DFT results

Within DFT (r2SCAN), monoclinic FeCaSi2 (P2_1/m) is found to have an average Bader charge of Ca of 1.35 e, an average Bader charge of Fe of -0.16 e and an average Bader charge of Si of -0.59 e. orthorhombic GaCu3Y4 (Pmm2) was studied in DFT (r2SCAN), where its average Bader charge of Y equals 1.51 e, its average Bader charge of Cu equals -1.49 e and its average Bader charge of Ga equals -1.58 e. rhombohedral Ni13Mg2Ca3 (R-3m) was studied in DFT (r2SCAN), where its average Bader charge of Ca equals 1.28 e, its average Bader charge of Mg equals 1.56 e and its average Bader charge of Ni equals -0.53 e. Within DFT (r2SCAN), Ti5IrGa2 (I4/mmm) is found to have an average Bader charge of Ti of 0.99 e, an average Bader charge of Ir of -2.74 e and an average Bader charge of Ga of -1.11 e. Within DFT (r2SCAN), tetragonal GaTcTi (I4mm) is found to have an average Bader charge of Ti of 1.31 e, an average Bader charge of Tc of -1.02 e and an average Bader charge of Ga of -0.28 e. triclinic C12H30CdI10N6O6 (P-1) was studied in r²SCAN+rVV10, where its average Bader charge of N equals -1.33 e, its average Bader charge of H equals 0.23 e, its average Bader charge of Cd equals 1.44 e, its average Bader charge of C equals 0.73 e, its average Bader charge of O equals -1.27 e and its average Bader charge of I equals -0.15 e. monoclinic TiTl3Cl6 (P2_1/c) was studied in r²SCAN+U+rVV10, where its average Bader charge of Tl equals 0.76 e, its average Bader charge of Ti equals 1.93 e and its average Bader charge of Cl equals -0.70 e. triclinic Rb4PoO5 (P-1) was studied in DFT (r2SCAN), where its average Bader charge of Rb equals 0.84 e, its average Bader charge of Po equals 2.85 e and its average Bader charge of O equals -1.24 e.